Calculated properties

Task: estimate the TPSSh result for SrCa5Ga4P8 in C2 (remark: doubtful: it includes the strain energy of another functional's geometry).
Answer: energy of mixing from Sr3Ga2P4 and Ca3Ga2P4 in the C2/c structure 15.68 meV/atom

Q: What does PBEsol give for a (100)-oriented La₂Sb surface in I4/mmm (6.9 Å thick film)?
A: The surface energy is 0.93 J/m².